When gaseous HfCl3(Me-amd)⁻ (doublet, anion of: trichloro(N,N'-dimethylacetamidinato)hafnium) is calculated with ωB97X-D3(BJ), the largest Cl-Hf-N angle is 145 degrees and the N-Hf-N angle is 65 degrees.
When a Si atom (bonded to 1 O at 1.71 Å and 3 Si at 2.33 to 2.41 Å; 4.4 Å from the defect's centre; 2.7 Å into the Si from the interface) at a regular Si-Si bond with added H (charge +1; 1.9 Å into the Si from the interface) in a stack of SiO2/Si(001) stack (structure 2) is calculated with PBEsol ΔSCF on HSE06 geometries (remark: atoms' shifts narrowly missed their lab check; one small model of the interface; the frozen core made Si's shifts 12% too large in test molecules), the core-level Si 2p binding-energy shift (relative to the same atom without the defect) is 0.28 eV, the initial-state part of the Si 2p shift (relative to the same atom without the defect) is 0.28 eV and the final-state (screening) part of the Si 2p shift (relative to the same atom without the defect) is 0.00 eV.
We ran ωB97M-V//ωB97X-D3(BJ) on the gas-phase dissociative ionization e⁻ + Mo(NtBu)2(OH) → Mo(NtBu)2 + OH⁺ + 2 e⁻ (remark: not checked against measurements; a ground state's spin is unsure) and found that its thermochemical threshold energy at 0 K is 17.80 eV.
We ran optB88-vdW//rev-vdW-DF2 on Al(C2H5)2Cl/θ-CuAl2(001) (Al-terminated) (remark: the same calculation in rev-vdW-DF2 missed its lab check) and found that its adsorption energy (negative if bound) is -1.58 eV and its formation energy (against Al(s), CH4(g), HCl(g) and H2(g)) is -0.08 eV.
When the band of the antisymmetric Ga-F stretch of F bonded to two Ga (mixed with the skeletal bend at Ga bonded to two F and three O; 4 modes per cell) on fluorinated β-Ga2O3(010), with 2.9 terminal F and 8.7 bridging F per nm² (1.4 nm² cell) is calculated with rev-vdW-DF2, the mean length of the stretching bonds is 1.870 Å.
We ran RPBE ΔSCF on r2SCAN+rVV10 geometries on a Cl atom (bonded to 3 Rh of the surface) of reacted SiCl2 (split into ClSi (on Rh) and Cl (on Rh)) on bare Rh(111) surface (coverage 1.01 per nm²) (remark: its lab check passed, but had no case like this; other products may be lower) and found that its core-level Cl 2p3/2 binding energy (from the Fermi level, calibrated to one measured line) is 198.69 eV.
When H_i in a-In-Ga-Zn-O (In:Ga:Zn = 1:1:4) (mean over sites) is calculated with HSE06 (relaxed in HSE06) (remark: a learned potential made the glass; not checked against measurements; leaves out levels buried in the valence band, so may be too shallow; some of its traps are shallow in r2SCAN, and may ionise in a larger cell), the filled Kohn-Sham defect level relative to the conduction band minimum (charge -1, as a hydroxyl beside two trapped electrons) is -0.94 eV.
When the second transition state in the aqueous cleavage of the Si-N bond of Si(NH2)3-NHSiH3 (a cluster model of silicon nitride) by water (helped by H2PO4⁻) (3 further explicit waters, etchant at 1 mol/L, associative path; at this point: H transfer) is calculated with ωB97M-V/SMD//B3LYP-D4, the Si-N Wiberg bond order (bond to the leaving group) is 0.65, the intrinsic atomic orbital charge on the central Si is 1.71 e and the intrinsic atomic orbital charge on the leaving N is -1.17 e.
When CCN(ads) on NbSi2(10-12) with Si termination is calculated with rev-vdW-DF2 (remark: the surface itself rearranges), the shortest bond from adsorbate C to surface Si is 1.89 Å, the shortest bond from adsorbate C to surface Nb is 2.26 Å, the shortest bond from adsorbate N to surface Si is 1.81 Å, the shortest bond from adsorbate N to surface Nb is 2.19 Å, the C-C bond length within the adsorbate is 1.44 Å and the C-N bond length within the adsorbate is 1.35 Å.
When an N atom (bonded to 2 H and C, and to Ru of the surface) of intact adsorbed BuNH2 on H-covered Ru(0001) (θ = 1 ML, fcc sites) (coverage 0.99 per nm²) is calculated with r2SCAN ΔSCF on r2SCAN+rVV10 geometries (remark: its lab check passed, but had no case like this), the core-level N 1s binding energy (from the Fermi level, calibrated to one measured line) is 399.32 eV.
When aluminum diffusion by exchange with a vacancy in CoSi2 (Fm-3m) (on Si's site, paired with a vacancy of Si) is calculated with RPBE on r2SCAN geometries (remark: not checked against measurements; a structure wasn't relaxed in its final electronic state; a saddle isn't fully relaxed; an upper bound; activation energies built on it missed their lab check), the migration barrier (in all three dimensions) is 1.67 eV and the top of the highest hop in which the guest moves (above the lowest guest-vacancy pair) is 1.27 eV.
We ran transition-state theory on rev-vdW-DF2//r2SCAN+rVV10 on the reaction HfCl4 → HfCl3* + Cl* at a full inhibitor layer of p-toluidine (bound by toluidine → C7H8N* + ½ H2; 2.0 per nm²) on pristine W(110) (1.48 nm² cell, gas at 10 Pa) (remark: not checked against measurements; an unconfirmed saddle; with estimated vibrations) and found that its Arrhenius activation energy of the reaction from the adsorbed state (250 °C) is 1.11 eV, its log10 of the rate constant of the reaction from the adsorbed state in s⁻¹ (250 °C) is 2.4, its log10 of the reverse rate constant in s⁻¹ (250 °C) is 7.8 and its log10 of the forward rate per site in s⁻¹, ignoring the reverse reaction (250 °C) is -1.3.
We ran rev-vdW-DF2 on SF6 adsorption on the pristine TiN(111) slab with Ti termination (coverage 1.08 per nm², reacted: split into SF (on Ti) and 5 × F (on Ti), 5 S-F bonds opened) (remark: the same calculation in r2SCAN+rVV10 missed its lab check; other products may be lower) and found that its reactive adsorption energy from the gas (negative if exothermic) is -19.84 eV.
When the reaction Mg(C5H5)2(g) + NH2* → NH(MgC5H5)* + C5H6(g) (exchange with a surface group; the two bonds swap partners) at a surface Ga atom on otherwise clean In0.25Ga0.75N(10-10) surface (a neighbouring N bears H, 1.39 nm² cell) is calculated with RPBE//r2SCAN+rVV10 (remark: not checked against measurements; one random arrangement of the alloy), the reaction energy (from the separated reactants to the separated products) is 0.12 eV, the reaction energy (from the separated reactants to the adsorbed products, before desorption) is 0.30 eV and the desorption energy of the gaseous product is -0.17 eV.
When gaseous Ir(thd)(CO) (name: carbonyl(2,2,6,6-tetramethyl-3,5-heptanedionato)iridium) is calculated with PBE0-D3(BJ)//ωB97X-D3(BJ) (remark: not checked against measurements), the vertical ionization energy is 7.34 eV, the adiabatic ionization energy is 7.24 eV, the vertical electron affinity is 1.20 eV, the adiabatic electron affinity is 1.62 eV and the anion vertical detachment energy is 2.28 eV.
When an O atom (neighbours Zn at 2.00 Å (which has 4 O), Zn at 2.15 Å (3 O), In at 2.15 Å (5 O), In at 2.25 Å (5 O); 2.05 Å from the defect) at an O vacancy holding one H (charge -1; as H on metal; the missing O was bonded to 2 In and 1 Zn; nearest metals In at 2.0 Å, In at 2.1 Å, Zn at 2.7 Å, Zn at 3.5 Å and In at 3.6 Å) in amorphous InGaZnO4 of low density (5.53 g/cm³) is calculated with r2SCAN (remark: such values missed their lab check; a learned potential made the glass; it may ionize in a larger cell; metals trap two of the electrons, and in HSE06 such forms are almost never as stable as charge +1), the quadrupole coupling C_Q of ¹⁷O is -2.93 MHz and the field-gradient asymmetry η is 0.28.